Computed values

Task: estimate the r2SCAN meta-GGA result for AgBaPdSn2 (space group P4/nmm).
Answer: magnitude of e²qQ/h at the Pd site 16.1 MHz, highest Pd NQR frequency 4.83 MHz, EFG tensor eigenvalue Vzz for Ag 0.27 ×10²¹ V/m² and Ag quadrupolar asymmetry parameter ηQ 0.00

Q: What does r2SCAN+rVV10 give for Ac2HfS6Tl2 (space group C2/m)?
A: The magnitude of e²qQ/h at the Hf site is 33.0 MHz and the highest Hf NQR frequency is 7.02 MHz.

Task: estimate the r2SCAN meta-GGA result for As2CsH2O8Sc (space group P21/c).
Answer: magnitude of e²qQ/h at the Sc site 7.04 MHz and highest Sc NQR frequency 1.36 MHz

Q: What does r2SCAN meta-GGA give for ScRuAl (space group Pnma)?
A: The magnitude of e²qQ/h at the Ru site is 69.9 MHz, the highest Ru NQR frequency is 20.6 MHz, the EFG tensor eigenvalue Vzz for Al is -1.57 ×10²¹ V/m², the Al quadrupolar asymmetry parameter ηQ is 0.08, the magnitude of e²qQ/h at the Al site is 5.56 MHz and the highest Al NQR frequency is 1.67 MHz.

Task: estimate the r2SCAN meta-GGA result for InNb2V (space group P4/mmm).
Answer: magnitude of e²qQ/h at the V site 5.82 MHz, highest V NQR frequency 1.25 MHz, EFG tensor eigenvalue Vzz for In -3.11 ×10²¹ V/m², In quadrupolar asymmetry parameter ηQ 0.00, magnitude of e²qQ/h at the In site 58.0 MHz and highest In NQR frequency 9.67 MHz

Q: What does r2SCAN meta-GGA give for AlRu4Si3 (space group I4/mmm)?
A: The magnitude of e²qQ/h at the Al site is 0.460 MHz and the highest Al NQR frequency is 0.138 MHz.

Task: estimate the r2SCAN meta-GGA result for Au2MgZn (space group I-4m2).
Answer: magnitude of e²qQ/h at the Zn site 1.91 MHz and highest Zn NQR frequency 0.572 MHz

Q: What does r2SCAN+rVV10 give for C8H10Cl2MnN4O2 (space group C2/c)?
A: The magnitude of e²qQ/h at the O site is 9.13 MHz, the highest O NQR frequency is 2.50 MHz, the EFG tensor eigenvalue Vzz for Cl is 4.43 ×10²¹ V/m², the Cl quadrupolar asymmetry parameter ηQ is 0.56, the magnitude of e²qQ/h at the Cl site is 8.75 MHz and the highest Cl NQR frequency is 4.60 MHz.

Q: What does r2SCAN+rVV10 give for BiNaOSr2 (space group P4/mmm)?
A: The magnitude of e²qQ/h at the Sr site is 77.0 MHz, the highest Sr NQR frequency is 12.8 MHz, the EFG tensor eigenvalue Vzz for Bi is -4.69 ×10²¹ V/m², the Bi quadrupolar asymmetry parameter ηQ is 0.00, the magnitude of e²qQ/h at the Bi site is 47.9 MHz and the highest Bi NQR frequency is 7.98 MHz.

Task: estimate the r2SCAN+rVV10 result for Cs2CaZn2S4 (space group C2/m).
Answer: magnitude of e²qQ/h at the Ca site 3.60 MHz, highest Ca NQR frequency 0.770 MHz, EFG tensor eigenvalue Vzz for Zn -4.19 ×10²¹ V/m², Zn quadrupolar asymmetry parameter ηQ 0.50, magnitude of e²qQ/h at the Zn site 12.4 MHz and highest Zn NQR frequency 3.55 MHz

Task: estimate the r2SCAN meta-GGA result for Ba2CuGe4Pt3 (space group P-4m2).
Answer: magnitude of e²qQ/h at the Cu site 7.88 MHz and highest Cu NQR frequency 3.94 MHz

Q: What does r2SCAN+U give for CrMgO6Si2 (space group C2/c)?
A: The magnitude of e²qQ/h at the Cr site is 17.2 MHz, the highest Cr NQR frequency is 9.56 MHz, the EFG tensor eigenvalue Vzz for Si is -3.36 ×10²¹ V/m² and the Si quadrupolar asymmetry parameter ηQ is 0.31.

Task: estimate the r2SCAN meta-GGA result for Nb2Ta2Ti3 (space group C2/m).
Answer: magnitude of e²qQ/h at the Nb site 12.2 MHz and highest Nb NQR frequency 1.97 MHz

Task: estimate the r2SCAN meta-GGA result for AtGaO6Sr (space group P-31c).
Answer: magnitude of e²qQ/h at the Ga site 5.08 MHz, highest Ga NQR frequency 2.54 MHz, EFG tensor eigenvalue Vzz for At 4.48 ×10²¹ V/m², At quadrupolar asymmetry parameter ηQ 0.00, EFG tensor eigenvalue Vzz for O 13.6 ×10²¹ V/m² and O quadrupolar asymmetry parameter ηQ 0.43

Task: estimate the r2SCAN meta-GGA result for AsCHfTi (space group P-3m1).
Answer: magnitude of e²qQ/h at the Ti site 2.88 MHz, highest Ti NQR frequency 0.618 MHz, EFG tensor eigenvalue Vzz for As -4.73 ×10²¹ V/m², As quadrupolar asymmetry parameter ηQ 0.00, magnitude of e²qQ/h at the As site 35.5 MHz and highest As NQR frequency 17.8 MHz

Task: estimate the r2SCAN+U+rVV10 result for C2FeO6 (space group P-3).
Answer: magnitude of e²qQ/h at the O site 6.33 MHz and highest O NQR frequency 1.86 MHz

Task: estimate the r2SCAN meta-GGA result for Cu3Mg4Ni (space group P4/mmm).
Answer: magnitude of e²qQ/h at the Ni site 1.78 MHz and highest Ni NQR frequency 0.888 MHz

Q: What does r2SCAN meta-GGA give for Ba4Zn3In (space group I4/mmm)?
A: The magnitude of e²qQ/h at the In site is 13.5 MHz and the highest In NQR frequency is 2.26 MHz.

Task: estimate the r2SCAN+U result for CaCrO12P3Ti (space group R3c).
Answer: magnitude of e²qQ/h at the Cr site 1.75 MHz, highest Cr NQR frequency 0.873 MHz, EFG tensor eigenvalue Vzz for Ti -0.082 ×10²¹ V/m², Ti quadrupolar asymmetry parameter ηQ 0.00, magnitude of e²qQ/h at the Ti site 0.488 MHz and highest Ti NQR frequency 0.105 MHz

Q: What does r2SCAN meta-GGA give for Ba3Ge2MgO8 (space group P-3m1)?
A: The magnitude of e²qQ/h at the Ge site is 31.8 MHz and the highest Ge NQR frequency is 5.30 MHz.

Q: What does r2SCAN meta-GGA give for NiScSn2 (space group Cmcm)?
A: The magnitude of e²qQ/h at the Ni site is 5.82 MHz and the highest Ni NQR frequency is 3.04 MHz.

Q: What does r2SCAN meta-GGA give for Ca4Ga2Al (space group R-3m)?
A: The magnitude of e²qQ/h at the Al site is 0.320 MHz and the highest Al NQR frequency is 0.096 MHz.

Q: What does r2SCAN meta-GGA give for GeInIr2Mg4 (space group P-6m2)?
A: The magnitude of e²qQ/h at the Ge site is 78.5 MHz and the highest Ge NQR frequency is 13.1 MHz.

Q: What does r2SCAN meta-GGA give for Fe9Mo2Sc (space group R-3m)?
A: The magnitude of e²qQ/h at the Mo site is 2.23 MHz and the highest Mo NQR frequency is 0.670 MHz.